First-principles data

We ran DFT (r2SCAN) on As3 Rh4 Sr1 (P4/mmm, No. 123) and found that its bulk modulus is 108 GPa. We ran r2SCANh on WSb2O6 (P-1) and found that its energy of formation is -1.80 eV/atom. We ran constrained RPA (on r2SCAN's bands without spin) on Cl2 F2 V1 (I4/mmm, No. 139) (bands: r2scan) and found that its repulsion U in the frontier d bands by constrained RPA is 4.3 eV, its Hund's coupling J in the frontier d bands by constrained RPA is 0.42 eV, its ratio U/W of the frontier d bands by constrained RPA is 2.74 and its ratio of the cost of moving an electron between two ions to its orbitals' spread by hopping is 3.15. We ran DFT (r2SCAN) on B5 Fe1 Mn2 W2 (Cmcm, No. 63) and found that its energy of formation is -0.36 eV/atom.